Relaxed structures from a DFT study of interstitial N in a stack of monoclinic HfO2(010) between Mo(110) electrodes with 5.6 more O per nm²

They can include metastable forms and reference structures, such as a clean host or a free molecule. Learned potentials proposed many of the starting structures, and made any amorphous part.

A periodic cell (Hf56Mo75NO124), relaxed in r2SCAN:
256
Lattice="10.59 0 0 -1.6816 10.0883 0 -0.1836 -0.7258 30.254" pbc="T T T"
Mo 4.962 2.475 0.049
Mo 7.853 5.634 0.01
Mo 7.55 0.484 0.11
Mo 7.622 3.08 0.093
Mo -0.223 3.833 0.125
Mo -0.071 6.454 0.071
Mo 8.1 8.35 0.085
Mo 0.174 9.116 0.119
Mo 6.161 1.382 2.146
Mo 3.739 3.434 2.138
Mo 3.979 6.119 2.123
Mo 4.213 8.784 2.115
Mo 0.758 0.044 2.171
Mo 3.464 0.717 2.165
Mo 8.944 2.091 2.241
Mo 1.01 2.712 2.173
Mo 6.432 4.103 2.24
Mo 9.119 4.774 2.244
Mo 1.282 5.444 2.219
Mo 6.65 6.778 2.214
Mo -1.193 7.417 2.226
Mo 1.513 8.098 2.206
Mo 6.972 9.491 2.156
Mo 7.4 0.409 4.383
Mo 10.101 1.071 4.395
Mo 2.241 1.751 4.381
Mo 4.933 2.418 4.37
Mo 7.65 3.099 4.385
Mo -0.211 3.769 4.431
Mo 2.503 4.458 4.382
Mo 5.18 5.107 4.401
Mo 7.913 5.779 4.43
Mo 0.038 6.448 4.435
Mo 2.761 7.14 4.399
Mo 5.464 7.797 4.388
Mo 8.182 8.474 4.429
Mo 0.292 9.135 4.417
Mo 3.013 9.811 4.366
Mo 6.191 1.389 6.516
Mo 1.055 2.773 6.541
Mo 0.761 0.041 6.646
Mo 3.487 0.75 6.589
Mo 8.906 2.067 6.604
Mo 3.72 3.446 6.639
Mo 6.395 4.094 6.56
Mo 9.162 4.776 6.622
Mo 6.666 6.783 6.619
Mo 1.514 8.143 6.624
Mo 4.237 8.819 6.606
Mo 6.949 9.455 6.618
Mo 1.263 5.469 6.665
Mo 3.958 6.135 6.659
Mo -1.209 7.43 6.684
Mo 3.049 9.851 8.644
Mo 10.191 1.298 8.668
Mo 5.017 2.379 8.718
Mo 7.581 2.956 8.682
Mo 7.854 5.635 8.73
Mo 0.238 9.196 8.732
Mo 7.384 0.397 8.832
Mo 2.238 1.74 8.783
Mo 2.413 4.309 8.823
Mo 5.273 5.106 8.831
Mo 5.447 7.795 8.831
Mo -0.201 3.905 8.856
Mo 0.07 6.544 8.931
Mo 2.691 7.247 8.879
Mo 7.994 8.445 8.905
O 9.312 0.1 9.985
O 3.555 5.454 10.066
O 9.423 5.412 10.208
O -0.959 8.135 10.262
O -0.246 2.535 10.545
O 4.059 7.92 10.544
O 2.132 0.257 10.626
O 2.391 2.909 10.555
O 6.529 5.288 10.618
O 6.801 7.877 10.585
O 5.003 2.804 10.698
O 7.759 2.969 10.692
O 1.358 7.122 10.661
O 7.001 0.387 10.944
Hf 8.793 1.436 11.517
Hf 3.655 1.478 11.482
Hf 8.067 6.453 11.498
Hf 2.926 6.459 11.725
Hf 0.301 8.681 11.883
Hf 0.964 3.448 11.953
Hf 6.337 3.658 11.973
Hf 5.464 8.747 11.956
O 2.078 9.719 12.489
O 2.604 4.703 12.642
O 8.868 -0.279 12.678
O 7.97 4.836 12.761
O -1.17 7.367 12.893
O 2.251 2.212 13.052
O -0.414 2.268 13.06
O 4.885 2.297 13.123
O 6.764 7.32 13.111
O 4.122 7.386 13.099
O 7.552 2.316 13.166
O 1.495 7.362 13.183
O 0.062 4.771 13.327
O 5.29 4.829 13.349
O 1.033 -0.306 13.385
O 6.299 -0.304 13.568
Hf 8.174 8.741 14.022
Hf 3.66 3.699 14.097
Hf 8.972 3.721 14.111
Hf 2.866 8.776 14.155
Hf 0.167 6.449 14.53
Hf 0.978 1.386 14.56
Hf 6.266 1.437 14.566
Hf 5.472 6.477 14.558
O 4.493 0.407 15.23
O 9.853 0.355 15.213
O 3.739 5.406 15.256
O 9.054 5.407 15.313
O 2.402 2.8 15.582
O -1.039 7.877 15.614
O 6.887 7.922 15.578
O -0.233 2.814 15.675
O 5.036 2.847 15.71
O 7.717 2.867 15.652
O 1.601 7.866 15.659
O 4.244 7.856 15.699
O 1.091 5.403 16.007
O 6.437 5.415 16.023
O 1.878 0.376 16.088
O 7.172 0.431 16.112
Hf 8.107 6.619 16.63
Hf 3.622 1.432 16.739
Hf 8.948 1.418 16.685
Hf 2.827 6.464 16.717
Hf 1.043 3.683 17.14
Hf 6.307 3.654 17.101
Hf 0.245 8.724 17.136
Hf 5.503 8.751 17.156
O 3.656 -0.321 17.825
O 8.957 -0.288 17.82
O 2.747 4.728 17.827
O 8.08 4.95 17.98
O -0.358 2.238 18.183
O 4.928 2.272 18.207
O 4.1 7.342 18.205
O -1.191 7.367 18.151
O 6.735 7.395 18.216
O 2.268 2.292 18.27
O 7.578 2.363 18.276
O 1.453 7.32 18.283
O 5.344 4.745 18.517
O 1.035 -0.342 18.689
O 6.307 -0.306 18.672
O 0.104 4.704 18.652
Hf 3.687 3.68 19.302
N 7.595 5.107 19.339
Hf 2.9 8.714 19.322
Hf 8.166 8.735 19.304
Hf 9.041 3.511 19.379
Hf 5.534 6.397 19.713
Hf 0.196 6.483 19.691
Hf 1.028 1.385 19.756
Hf 6.301 1.418 19.768
O 8.8 5.491 20.19
O 4.57 0.37 20.426
O 9.86 0.367 20.418
O 3.711 5.41 20.381
O 7.745 2.727 20.837
O 2.432 2.783 20.793
O 1.606 7.848 20.78
O 6.906 7.853 20.77
O -0.217 2.801 20.865
O 5.093 2.83 20.851
O -1.041 7.775 20.879
O 4.257 7.827 20.868
O 0.999 5.405 21.222
O 1.918 0.349 21.262
O 7.203 0.337 21.258
O 6.258 5.477 21.399
Hf 3.655 1.404 21.919
Hf 2.825 6.462 21.901
Hf 8.952 1.38 21.958
Hf 8.047 6.526 21.997
Hf 1.082 3.659 22.349
Hf 6.361 3.675 22.338
Hf 5.493 8.698 22.345
Hf 0.243 8.696 22.355
O 8.182 4.703 22.88
O 3.652 -0.325 23.037
O 8.945 -0.346 23.033
O 2.83 4.709 22.964
O -0.33 2.263 23.378
O 4.941 2.273 23.36
O 7.597 2.284 23.446
O 1.445 7.307 23.422
O 4.082 7.324 23.412
O 6.743 7.314 23.45
O -1.205 7.351 23.405
O 2.303 2.275 23.476
O 6.274 -0.322 23.82
O 0.198 4.712 23.831
O 1.049 -0.318 23.863
O 5.499 4.683 23.889
Hf 3.715 3.666 24.494
Hf 9.021 3.688 24.471
Hf 2.887 8.746 24.544
Hf 8.211 8.756 24.524
Hf 6.281 1.433 24.925
Hf 0.183 6.433 24.927
Hf 1.056 1.396 25.008
Hf 5.462 6.431 24.964
O 8.995 5.434 25.543
O 3.722 5.364 25.612
O 4.618 0.349 25.725
O 9.972 0.323 25.7
O 7.688 2.874 25.895
O 1.605 7.794 25.915
O 6.938 7.858 25.916
O -0.261 2.813 25.986
O 5.082 2.81 26.011
O 2.391 2.872 25.984
O -1.008 7.853 26.091
O 4.261 7.769 26.175
O 7.314 0.322 26.253
O 6.392 5.475 26.445
O 2.098 0.357 26.477
O 1.023 5.406 26.453
Hf 8.878 1.517 27.049
Hf 2.792 6.355 27.14
Hf 8.174 6.499 27.148
Hf 3.684 1.662 27.164
Hf 5.691 8.751 27.391
Hf 6.42 3.733 27.533
Hf 0.316 8.647 27.461
Hf 0.861 3.617 27.614
O 8.099 4.815 28.221
O 7.379 2.163 28.318
O 8.708 -0.099 28.383
O 1.995 7.792 28.433
O -0.471 2.232 28.496
O 2.163 2.337 28.51
O 4.716 3.055 28.501
O 2.15 4.933 28.542
O 6.815 7.379 28.485
O -0.868 7.193 28.627
O 3.949 0.464 28.825
O 4.217 6.062 28.823
O 1.084 -0.273 28.927
O 4.493 8.788 29.031
Mo 9.914 0.374 30.081
Mo 2.099 1.007 30.217
Mo 2.182 3.656 30.244
Mo 5.012 4.451 30.169
Mo 2.476 6.341 30.176
Mo 5.382 7.064 30.184
Mo 2.652 8.989 30.187

A periodic cell (Hf56Mo75NO124), relaxed in r2SCAN:
256
Lattice="10.59 0 0 -1.6816 10.0883 0 -0.1836 -0.7258 30.254" pbc="T T T"
Mo 4.984 2.486 0.048
Mo 7.864 5.639 0.008
Mo 7.568 0.493 0.099
Mo 7.638 3.086 0.089
Mo -0.202 3.829 0.125
Mo -0.061 6.454 0.069
Mo 8.128 8.342 0.052
Mo 0.208 9.104 0.108
Mo 6.182 1.385 2.149
Mo 3.755 3.436 2.134
Mo 3.998 6.12 2.123
Mo 4.23 8.787 2.116
Mo 6.994 9.493 2.146
Mo 0.777 0.04 2.151
Mo 3.487 0.721 2.169
Mo 8.965 2.09 2.238
Mo 1.028 2.715 2.172
Mo 6.452 4.106 2.242
Mo 9.138 4.775 2.243
Mo 1.3 5.446 2.218
Mo 6.667 6.785 2.21
Mo -1.174 7.419 2.219
Mo 1.532 8.099 2.204
Mo 7.42 0.409 4.382
Mo 10.117 1.07 4.394
Mo 2.256 1.75 4.379
Mo 4.953 2.42 4.367
Mo 7.669 3.1 4.385
Mo -0.195 3.768 4.427
Mo 2.518 4.459 4.382
Mo 5.195 5.107 4.4
Mo 7.931 5.781 4.428
Mo 0.052 6.446 4.434
Mo 2.778 7.142 4.4
Mo 5.484 7.798 4.383
Mo 8.201 8.476 4.423
Mo 0.309 9.136 4.413
Mo 3.032 9.811 4.361
Mo 6.21 1.385 6.51
Mo 1.069 2.77 6.54
Mo 0.781 0.039 6.645
Mo 3.505 0.752 6.582
Mo 8.926 2.068 6.605
Mo 3.732 3.442 6.64
Mo 6.409 4.095 6.558
Mo 9.173 4.779 6.624
Mo 6.681 6.78 6.613
Mo 1.533 8.14 6.62
Mo 4.253 8.818 6.608
Mo 6.964 9.448 6.62
Mo 1.278 5.464 6.657
Mo 3.974 6.134 6.653
Mo -1.191 7.432 6.679
Mo 3.072 9.841 8.64
Mo 10.215 1.301 8.677
Mo 5.03 2.367 8.711
Mo 7.579 2.949 8.687
Mo 7.864 5.637 8.734
Mo 0.272 9.199 8.728
Mo 7.417 0.393 8.83
Mo 2.251 1.731 8.79
Mo 2.41 4.319 8.818
Mo 5.276 5.117 8.832
Mo -0.203 3.912 8.86
Mo 0.083 6.552 8.946
Mo 2.706 7.231 8.886
Mo 5.457 7.775 8.856
Mo 8.01 8.437 8.899
O 9.327 0.095 9.973
O 3.549 5.46 10.057
O 9.421 5.43 10.199
O -0.901 8.145 10.189
O -0.257 2.539 10.531
O 2.385 2.917 10.527
O 4.069 7.917 10.518
O 2.129 0.27 10.609
O 6.515 5.267 10.577
O 1.376 7.104 10.636
O 6.805 7.858 10.567
O 4.99 2.771 10.677
O 7.743 2.93 10.66
O 7.019 0.35 10.913
Hf 3.632 1.488 11.533
Hf 8.043 6.425 11.546
Hf 8.793 1.415 11.552
Hf 2.921 6.441 11.76
Hf 0.297 8.692 11.901
Hf 0.963 3.43 11.98
Hf 6.314 3.625 11.98
Hf 5.477 8.74 11.995
O 2.077 9.717 12.471
O 2.618 4.678 12.626
O 7.963 4.773 12.681
O 7.2 9.772 12.685
O -1.175 7.38 12.836
O -0.423 2.244 13.044
O 2.246 2.19 13.049
O 4.878 2.296 13.108
O 7.528 2.282 13.104
O 6.764 7.295 13.113
O 4.131 7.378 13.086
O 1.493 7.365 13.155
O 0.077 4.747 13.294
O 5.304 4.818 13.347
O -0.64 9.762 13.398
O 6.295 -0.308 13.554
Hf 8.955 3.7 14.114
Hf 8.177 8.694 14.104
Hf 3.678 3.691 14.159
Hf 2.873 8.77 14.177
Hf 0.148 6.446 14.524
Hf 0.963 1.362 14.596
Hf 6.252 1.441 14.6
Hf 5.481 6.463 14.595
O 8.964 5.518 15.043
O 9.845 0.339 15.225
O 4.48 0.402 15.225
O 3.704 5.427 15.234
O 7.664 2.759 15.538
O 2.365 2.808 15.581
O 6.904 7.842 15.619
O -1.022 7.859 15.636
O 1.602 7.864 15.643
O -0.263 2.812 15.654
O 5.006 2.849 15.713
O 4.243 7.853 15.693
O 1.016 5.412 16.024
O 6.412 5.359 16.005
O 1.88 0.374 16.092
O 7.165 0.39 16.107
Hf 8.92 1.45 16.722
Hf 3.621 1.459 16.75
Hf 8.109 6.408 16.738
Hf 2.791 6.471 16.734
Hf 1 3.689 17.161
Hf 6.418 3.696 17.217
O 8.652 4.333 17.244
Hf 0.222 8.704 17.154
Hf 5.521 8.741 17.159
O 3.651 -0.305 17.819
O 8.96 -0.295 17.803
O 2.732 4.727 17.802
O -0.331 2.256 18.207
O 4.938 2.29 18.226
O -1.197 7.337 18.19
O 4.063 7.346 18.202
O 2.276 2.3 18.27
O 7.591 2.253 18.287
N 7.768 4.971 18.282
O 1.44 7.336 18.291
O 6.705 7.394 18.278
O 5.286 4.78 18.576
O 1.019 -0.333 18.679
O 6.3 -0.328 18.689
O 0.2 4.729 18.725
Hf 3.681 3.7 19.295
Hf 9.039 3.692 19.335
Hf 2.861 8.733 19.308
Hf 8.157 8.73 19.295
Hf 0.996 1.409 19.741
Hf 5.436 6.466 19.726
Hf 6.296 1.42 19.754
Hf 0.17 6.471 19.789
O 4.551 0.369 20.431
O 9.843 0.371 20.409
O 3.706 5.417 20.434
O 9.126 5.387 20.564
O 2.422 2.804 20.805
O 7.724 2.805 20.798
O 1.59 7.87 20.809
O 6.884 7.865 20.795
O -0.215 2.796 20.889
O 5.067 2.818 20.866
O 4.236 7.845 20.892
O -1.064 7.873 20.879
O 6.384 5.408 21.194
O 1.906 0.377 21.273
O 7.204 0.371 21.263
O 1.113 5.421 21.266
Hf 3.646 1.424 21.898
Hf 8.947 1.427 21.9
Hf 2.813 6.476 21.922
Hf 8.101 6.479 21.895
Hf 1.075 3.665 22.333
Hf 6.358 3.688 22.311
Hf 0.229 8.725 22.342
Hf 5.514 8.721 22.341
O 8.941 -0.3 23.03
O 2.803 4.736 23.027
O 8.057 4.756 23.02
O 3.64 -0.294 23.054
O -0.352 2.27 23.4
O 4.926 2.287 23.38
O 7.577 2.294 23.429
O 1.438 7.342 23.45
O 4.073 7.348 23.446
O -1.209 7.352 23.402
O 2.287 2.29 23.494
O 6.721 7.339 23.454
O 6.266 -0.308 23.834
O 0.149 4.732 23.808
O 5.43 4.736 23.818
O 1.029 -0.312 23.874
Hf 3.703 3.68 24.479
Hf 8.997 3.697 24.451
Hf 2.871 8.768 24.526
Hf 8.183 8.753 24.473
Hf 6.275 1.447 24.901
Hf 0.167 6.438 24.901
Hf 5.456 6.451 24.929
Hf 1.025 1.403 24.982
O 9.019 5.422 25.593
O 9.955 0.316 25.707
O 4.613 0.362 25.746
O 3.741 5.355 25.656
O 7.684 2.872 25.901
O 1.607 7.805 25.935
O 6.938 7.87 25.925
O -0.267 2.814 25.998
O 5.084 2.823 26.018
O 2.379 2.878 26.013
O -1.017 7.85 26.102
O 4.258 7.771 26.199
O 7.298 0.343 26.276
O 1.041 5.408 26.436
O 6.408 5.475 26.419
O 2.094 0.365 26.483
Hf 8.886 1.518 27.039
Hf 3.69 1.665 27.146
Hf 2.79 6.37 27.119
Hf 8.161 6.499 27.118
Hf 0.306 8.657 27.418
Hf 5.687 8.76 27.369
Hf 6.422 3.738 27.503
Hf 0.89 3.609 27.566
O 8.08 4.834 28.239
O 7.4 2.192 28.333
O 8.704 -0.091 28.404
O -0.445 2.228 28.499
O 2.175 2.346 28.531
O 4.733 3.06 28.511
O 2.145 4.944 28.544
O 6.804 7.383 28.497
O 1.965 7.8 28.471
O -0.889 7.204 28.674
O 3.945 0.483 28.849
O 4.218 6.065 28.839
O 1.115 -0.279 28.932
O 4.502 8.79 29.038
Mo 9.933 0.382 30.073
Mo 2.138 1 30.203
Mo 2.185 3.666 30.233
Mo 5.019 4.465 30.172
Mo 2.487 6.343 30.167
Mo 5.398 7.072 30.175
Mo 2.677 9.002 30.194

A periodic cell (Hf56Mo75NO124), relaxed in r2SCAN:
256
Lattice="10.59 0 0 -1.6816 10.0883 0 -0.1836 -0.7258 30.254" pbc="T T T"
Mo 7.863 5.641 0.01
Mo 7.566 0.495 0.101
Mo 4.984 2.489 0.051
Mo 7.638 3.088 0.091
Mo -0.204 3.826 0.128
Mo -0.062 6.453 0.074
Mo 8.132 8.343 0.05
Mo 0.216 9.1 0.103
Mo 0.779 0.04 2.15
Mo 3.755 3.437 2.137
Mo 3.998 6.122 2.126
Mo 4.231 8.789 2.119
Mo 6.995 9.494 2.146
Mo 3.489 0.722 2.171
Mo 6.184 1.387 2.152
Mo 8.966 2.091 2.24
Mo 1.03 2.716 2.174
Mo 6.453 4.107 2.245
Mo 9.139 4.775 2.246
Mo 1.3 5.446 2.22
Mo 6.668 6.787 2.212
Mo -1.173 7.421 2.219
Mo 1.534 8.1 2.207
Mo 7.423 0.409 4.383
Mo 10.12 1.07 4.395
Mo 2.258 1.749 4.381
Mo 4.956 2.42 4.37
Mo 7.671 3.1 4.387
Mo -0.193 3.767 4.429
Mo 2.52 4.458 4.384
Mo 5.198 5.107 4.403
Mo 7.933 5.781 4.431
Mo 0.054 6.446 4.436
Mo 2.78 7.141 4.403
Mo 5.486 7.798 4.386
Mo 8.203 8.476 4.424
Mo 0.311 9.136 4.413
Mo 3.034 9.811 4.364
Mo 6.213 1.385 6.513
Mo 1.072 2.769 6.542
Mo 0.783 0.037 6.646
Mo 3.509 0.75 6.584
Mo 8.928 2.067 6.607
Mo 3.736 3.44 6.643
Mo 6.413 4.093 6.563
Mo 9.176 4.777 6.627
Mo 6.684 6.778 6.615
Mo 1.536 8.138 6.622
Mo 4.258 8.817 6.61
Mo 6.967 9.446 6.621
Mo 1.281 5.462 6.66
Mo 3.977 6.132 6.656
Mo -1.188 7.43 6.68
Mo 3.076 9.84 8.643
Mo 10.215 1.296 8.675
Mo 5.037 2.366 8.717
Mo 7.587 2.945 8.695
Mo 7.87 5.634 8.738
Mo 0.275 9.196 8.728
Mo 7.421 0.395 8.833
Mo 2.257 1.727 8.79
Mo 2.417 4.314 8.82
Mo 5.285 5.111 8.838
Mo -0.197 3.909 8.862
Mo 0.086 6.548 8.946
Mo 2.711 7.23 8.884
Mo 5.465 7.77 8.854
Mo 8.015 8.434 8.9
O 9.332 0.089 9.976
O 3.556 5.456 10.058
O 9.425 5.425 10.206
O -0.897 8.144 10.192
O -0.247 2.532 10.531
O 2.396 2.909 10.53
O 4.074 7.914 10.519
O 2.143 0.262 10.611
O 6.522 5.259 10.595
O 1.38 7.103 10.637
O 6.812 7.852 10.57
O 5.001 2.775 10.685
O 7.754 2.935 10.679
O 7.021 0.356 10.919
Hf 8.802 1.411 11.544
Hf 3.648 1.48 11.528
Hf 8.043 6.411 11.553
Hf 2.926 6.44 11.753
Hf 0.302 8.682 11.899
Hf 0.971 3.425 11.972
Hf 6.326 3.619 11.996
Hf 5.48 8.738 11.986
O 2.083 9.708 12.475
O 2.62 4.675 12.623
O 7.967 4.778 12.726
O 7.201 9.774 12.678
O -1.171 7.361 12.841
O -0.408 2.233 13.042
O 2.258 2.188 13.045
O 4.894 2.288 13.114
O 7.548 2.277 13.138
O 6.766 7.294 13.109
O 4.128 7.383 13.084
O 1.496 7.354 13.159
O 0.078 4.738 13.299
O 5.304 4.819 13.347
O -0.64 9.762 13.384
O 6.306 -0.315 13.562
Hf 3.68 3.692 14.141
Hf 8.98 3.671 14.125
Hf 8.183 8.697 14.083
Hf 2.874 8.766 14.178
Hf 0.172 6.426 14.533
Hf 0.978 1.358 14.588
Hf 6.275 1.422 14.609
Hf 5.465 6.474 14.587
O 9.854 0.334 15.223
O 4.491 0.402 15.221
O 3.693 5.428 15.218
O 9.017 5.425 15.162
O 2.394 2.793 15.574
O 7.708 2.786 15.604
O -1.024 7.837 15.58
O 1.603 7.85 15.64
O 6.898 7.856 15.598
O -0.236 2.805 15.657
O 5.04 2.841 15.704
O 4.239 7.855 15.705
O 1.054 5.397 16.03
O 6.351 5.401 16.039
O 1.886 0.363 16.081
O 7.166 0.382 16.126
Hf 8.941 1.409 16.739
Hf 2.806 6.467 16.749
Hf 8.121 6.45 16.69
Hf 3.624 1.437 16.756
Hf 0.239 8.695 17.145
Hf 1.037 3.664 17.159
Hf 6.371 3.671 17.154
Hf 5.532 8.718 17.184
O 8.17 4.635 17.63
O 3.659 -0.324 17.814
O 8.958 -0.335 17.819
O 2.809 4.706 17.798
O -1.17 7.378 18.079
O -0.36 2.277 18.172
O 4.927 2.28 18.212
O 4.106 7.32 18.216
O 2.274 2.286 18.264
O 7.582 2.286 18.302
O 1.45 7.312 18.299
O 6.766 7.305 18.261
O 1.021 -0.344 18.669
O 6.304 -0.338 18.692
O 0.16 4.702 18.678
O 5.51 4.71 18.679
Hf 3.719 3.694 19.322
Hf 8.969 3.729 19.33
Hf 2.86 8.708 19.326
Hf 8.185 8.673 19.318
Hf 0.989 1.39 19.733
Hf 6.291 1.419 19.757
Hf 0.082 6.426 19.763
Hf 5.49 6.457 19.764
N 8.58 5.712 19.921
O 9.829 0.343 20.392
O 4.541 0.365 20.419
O 3.756 5.424 20.393
O 2.444 2.8 20.782
O 7.713 2.846 20.814
O 1.576 7.883 20.817
O 6.831 7.907 20.801
O -0.199 2.745 20.851
O 5.067 2.804 20.875
O -1.067 7.895 20.894
O 4.221 7.854 20.893
O 9.428 5.175 21.05
O 1.243 5.384 21.159
O 1.897 0.383 21.273
O 7.187 0.396 21.27
O 6.259 5.452 21.357
Hf 3.637 1.416 21.898
Hf 8.951 1.427 21.883
Hf 2.819 6.477 21.891
Hf 8.031 6.482 21.916
Hf 1.072 3.686 22.291
Hf 0.226 8.716 22.336
Hf 5.496 8.737 22.345
Hf 6.328 3.68 22.359
O 8.932 -0.289 23.025
O 2.798 4.746 23.024
O 3.634 -0.291 23.059
O 7.96 4.782 23.116
O -0.368 2.283 23.382
O 4.908 2.288 23.392
O 7.571 2.284 23.438
O 1.437 7.333 23.44
O -1.222 7.363 23.408
O 2.267 2.305 23.477
O 4.073 7.357 23.453
O 6.711 7.364 23.46
O 6.253 -0.296 23.843
O 0.124 4.749 23.762
O 1.02 -0.304 23.87
O 5.397 4.721 23.871
Hf 8.984 3.7 24.445
Hf 3.676 3.689 24.485
Hf 2.864 8.767 24.523
Hf 8.176 8.763 24.469
Hf 6.265 1.45 24.912
Hf 0.156 6.438 24.887
Hf 5.442 6.452 24.934
Hf 1.011 1.412 24.963
O 9.03 5.415 25.611
O 9.946 0.325 25.705
O 3.724 5.361 25.672
O 4.604 0.359 25.758
O 7.675 2.877 25.908
O 1.595 7.809 25.933
O 6.933 7.873 25.929
O -0.273 2.82 25.991
O 5.071 2.822 26.03
O 2.365 2.877 26.015
O -1.028 7.853 26.101
O 4.25 7.774 26.209
O 7.292 0.347 26.285
O 1.041 5.406 26.421
O 6.401 5.481 26.43
O 2.081 0.372 26.48
Hf 8.881 1.525 27.039
Hf 3.682 1.663 27.147
Hf 2.774 6.381 27.121
Hf 8.155 6.498 27.114
Hf 0.291 8.666 27.404
Hf 5.686 8.762 27.369
Hf 6.414 3.74 27.504
Hf 0.889 3.61 27.552
O 8.073 4.836 28.246
O 7.395 2.197 28.339
O 8.702 -0.086 28.408
O -0.447 2.24 28.494
O 2.17 2.352 28.534
O 4.728 3.063 28.521
O 2.126 4.956 28.547
O 6.801 7.386 28.505
O 1.941 7.812 28.481
O -0.897 7.207 28.681
O 4.209 6.068 28.844
O 1.115 -0.277 28.935
O 3.94 0.488 28.857
O 4.5 8.79 29.041
Mo 9.932 0.383 30.076
Mo 2.136 1.004 30.204
Mo 2.18 3.67 30.232
Mo 5.015 4.469 30.177
Mo 2.489 6.345 30.17
Mo 5.396 7.073 30.176
Mo 2.678 9.006 30.199
